Calculated properties

With HSE06, we obtain for Ag2BaGeSSe3 in #8 (-2.25% strain applied along the [100] axis) a calculated direct band gap of 1.619 eV, a strain-induced change in total energy of 1.023 meV per atom and a longitudinal stress in uniaxial tension (+) or compression (−) of -0.587 GPa.

Calculations on Nb2Pt3S8 in #164 with SCAN+rVV10 yield a calculated direct band gap of 2.092 eV.